At the DFT (PBEsol) level, ordered Hf₀.₅Zr₀.₅O₂ (space group P4̄m2) (+3% shear deformation between [001] and [110]) shows a lowest optical-branch frequency at the BZ center (negative for an imaginary mode) of 101.0 1/cm, an isotropic average of the lattice thermal conductivity tensor at 300 K of 3.761 W/(m K), a κ_L (⊥ c, 300 K) of 4.068 W/(m K), a κ_ph ∥ c at 300 K of 3.146 W/(m K) and an isotropic average of the lattice thermal conductivity tensor at 300 K in the absence of isotopic disorder of 3.765 W/(m K). At the DFT-LDA level, the Ti-Rh compound Ti₂Rh (space group I4/mmm) shows a N(E) within ~0.2 eV of E_F of 0.459 states/eV per atom and a ⟨v_F⟩ of 4.322 10⁵ m/s.